{"formula": "rhombohedral In₄Rh₃", "sg": "R-3m", "case": "(10-11) surface plane, thickness t = 11.5 Å", "xc": "HSE", "remark": "doubtful: it includes the strain energy of another functional's geometry", "surface energy σ [J m⁻²]": 1.39}
{"formula": "Ni3GeSi", "sg": "P-6m2", "case": "(11-20) surface, 7.6 Å film", "xc": "vdW-DF", "electronic density of states near the Fermi level (within about 0.2 eV) [states/eV per atom]": 0.526}
{"formula": "orthorhombic Cd₂MgSe₃", "sg": "Imm2", "case": "neutral selenium monovacancy (next to 2 Cd and 2 Mg), 30 atoms per supercell", "xc": "HSE", "calculated largest energy gap near the Fermi level [eV]": 2.477, "calculated E_LUMO − E_HOMO [eV]": 2.477}
{"formula": "tetragonal Ca₂MnPd₉", "sg": "P4/mmm", "xc": "PBEsol+DMFT", "largest local d moment surviving at long times in the paramagnet [Bohr magnetons]": 4.128, "largest instantaneous d-shell moment m_inst [Bohr magnetons]": 4.201}
{"formula": "tetragonal Ba₂La₄O₂Sb₃", "sg": "I4/mmm", "case": "(1 0 1) surface plane, thickness t = 14.5 Å", "xc": "HSE", "work function [eV]": 2.47}
{"formula": "tetragonal AgAu₂BaGa", "sg": "I-4m2", "case": "(1 0 0) surface plane, thickness t = 8.9 Å", "xc": "PET-OMAD-S (machine-learned potential)", "surface energy σ [J m⁻²]": 0.72}
{"formula": "cubic Ir₃W", "sg": "Pm-3m", "case": "neutral oxygen interstitial defect, W-rich environment, 32 atoms per supercell", "xc": "HSE", "remark": "doubtful: it includes the strain energy of another functional's geometry", "ΔE_f [eV]": 2.59}
{"formula": "CsPdBr3", "sg": "C2/c", "case": "(110) surface, 19.0 Å film", "xc": "r²SCAN", "electron affinity [eV]": 4.14}
{"formula": "hexagonal Ag₆Al₄Y", "sg": "P-6m2", "case": "neutral hydrogen interstitial defect, 33 atoms per supercell", "xc": "r²SCAN", "maximum host-atom displacement [Å]": 0.134}
{"formula": "triclinic As₄B₂GaIn", "sg": "P1", "case": "neutral gallium monovacancy, 32 atoms per supercell", "xc": "r²SCAN", "mean outward relaxation of the nearest neighbours around the defect [Å]": -0.172, "maximum host-atom displacement [Å]": 0.335}
{"formula": "rhombohedral CaNi₄O₈", "sg": "R-3m", "case": "nitrogen incorporated on the oxygen sublattice (site 1 of 2), 1 in every 16 substituted", "xc": "PBEsol+DMFT", "largest local d moment surviving at long times in the paramagnet [Bohr magnetons]": 1.762, "largest instantaneous d-shell moment m_inst [Bohr magnetons]": 1.833}
{"formula": "cubic AlFeRuTa", "sg": "F-43m", "case": "(1 1 0) surface plane, thickness t = 4.2 Å", "xc": "HSE", "highest spin moment of any atom [Bohr magnetons]": 2.670}
{"formula": "tetragonal Al₂WZn", "sg": "I-4m2", "case": "(1 0 0) surface plane, thickness t = 3.7 Å", "xc": "HSEsol", "electronic density of states near the Fermi level (within about 0.2 eV) [states/eV per atom]": 0.368}
{"formula": "Ta12SnAu3", "sg": "Fm-3", "xc": "r²SCAN+SOC", "electronic density of states near the Fermi level (within about 0.4 eV) [states/eV per atom]": 0.823}
{"formula": "L11-ordered AuCu", "xc": "MS1", "electronic density of states near the Fermi level (within about 0.2 eV) [states/eV per atom]": 0.308, "mean carrier speed at the Fermi energy [10⁵ m/s]": 10.97}
{"formula": "tetragonal AgCu₇", "sg": "P4/mmm", "case": "(1 1 0) surface plane, thickness t = 7.4 Å", "xc": "r²SCAN", "remark": "doubtful", "electronic density of states near the Fermi level (within about 0.2 eV) [states/eV per atom]": 0.376}
{"formula": "tetragonal MgRh₅Zr₄", "sg": "P4/mmm", "xc": "GGA-PBEsol", "mean atomic volume [Å^3/atom]": 16.8}
{"formula": "tetragonal AlPt₄Sr₂Zn₃", "sg": "P-4m2", "xc": "AM05", "electronic density of states near the Fermi level (within about 0.4 eV) [states/eV per atom]": 0.348}
{"formula": "orthorhombic Ir₂Si", "sg": "Pnma", "case": "(1 0 0) surface plane, thickness t = 13.1 Å", "xc": "TM", "remark": "doubtful: it includes the strain energy of another functional's geometry", "surface energy σ [J m⁻²]": 3.00}
{"formula": "MgHf4Zr5", "sg": "P4/mmm", "xc": "r²SCAN+rVV10+SOC", "remark": "doubtful: it includes the strain energy of another functional's geometry", "ΔE_f [eV atom⁻¹]": 0.04}
{"formula": "CdHg2SeO6", "sg": "P-1", "xc": "GGA-PBEsol", "ΔE_f [eV atom⁻¹]": -0.72}
{"formula": "Mg2Sc2Zr", "case": "(001) film, about 11 Å thick (on the ordered crystal's own axes)", "xc": "rev-vdW-DF2", "work function [eV]": 3.19}
{"formula": "tetragonal AgLiMoO₄", "sg": "I-4", "case": "(1 0 0) surface plane, thickness t = 10.1 Å", "xc": "HSEsol", "IP [eV]": 8.12}
{"formula": "TiAu9", "sg": "C2/m", "case": "neutral Ti-on-Au antisite (site 2 of 5), 30-atom cell, Au-rich", "xc": "GGA-PBEsol", "ΔE_f [eV]": 0.02}
{"formula": "TiNb2Ru3", "sg": "P4/mmm", "case": "Zr substituting for Ti, 1 in 4", "xc": "OFR2", "electronic density of states near the Fermi level (within about 0.4 eV) [states/eV per atom]": 0.968}
{"formula": "ZrVSb", "sg": "I4/mmm", "case": "(100) surface, 8.0 Å film", "xc": "r²SCAN+D3(BJ)-ATM", "surface energy σ [J m⁻²]": 1.85}
{"formula": "monoclinic InO₆SbSr₂", "sg": "C2/m", "case": "fluorine incorporated on the oxygen sublattice (3-fold site), 1 in every 18 substituted", "xc": "r²SCAN", "a [Å]": 10.03, "unit cell dimension b [Å]": 5.761, "unit-cell parameter c [Å]": 5.804, "average bond length at the dopant site (2 nearest neighbors) [Å]": 2.235, "relative change in volume per atom [%]": 2.841}
{"formula": "Au3In4Sn2", "sg": "I-4m2", "xc": "GGA-PBEsol", "remark": "doubtful", "electronic density of states near the Fermi level (within about 0.2 eV) [states/eV per atom]": 0.321}
{"formula": "W2B", "sg": "I4/mcm", "case": "Ga substituting for W, 1 in 16", "xc": "GGA-PBEsol", "electronic density of states near the Fermi level (within about 0.4 eV) [states/eV per atom]": 0.489}
{"formula": "monoclinic C₃GeSi₄", "sg": "Pm", "case": "neutral carbon antisite on the silicon site (next to 3 C and 1 Ge), 32 atoms per supercell", "xc": "r²SCAN", "remark": "doubtful: a reported test of magnetic order or of stability may not show what is said of it", "mean outward relaxation of the nearest neighbours around the defect [Å]": -0.233, "maximum host-atom displacement [Å]": 1.238}
{"formula": "HfZr2Ti2N5", "sg": "I4mm", "case": "(110) surface, 8.9 Å film", "xc": "GGA-PBEsol", "average nearest-neighbor distance [Å]": 2.101, "extent of the slab's atomic coordinates along the surface normal [Å]": 6.822, "shortest interatomic distance [Å]": 1.973}
{"formula": "monoclinic BiSSbSeTe", "sg": "Pm", "xc": "PBEsol+D3", "remark": "doubtful: it includes the strain energy of another functional's geometry", "alloy formation enthalpy from the Pm parent compounds Sb₂SSeTe and Bi₂SSeTe [meV per atom]": -9.003}